Computed values

PBEsol on HSE06 geometries predicts that the As_N–Be_Ga pair in GaN (charge 0, spin 1/2, about Cs symmetry, nucleus: Ga with 4 N at 1.97 to 1.98 Å, 3.14 Å from the atom with the most spin) (remark: the isotropic part lacks core polarization) has an isotropic ⁶⁹Ga hyperfine coupling a of -11.0 MHz and an axial ⁶⁹Ga hyperfine coupling b (A∥ = a + 2b) of 1.32 MHz.

PBEsol on HSE06 geometries predicts that Li_Ga in beta-Ga2O3 (charge +1, spin 3/2, on the Ga site with 4 O at a mean 1.84 Å, about Cs symmetry, nucleus: Ga with 4 O at 1.82 to 1.89 Å, 3.54 Å from the atom with the most spin, mean of 2 alike) (remark: the ground state is unsure; the isotropic part lacks core polarization) has an isotropic ⁶⁹Ga hyperfine coupling a of -24.0 MHz and an axial ⁶⁹Ga hyperfine coupling b (A∥ = a + 2b) of 0.46 MHz.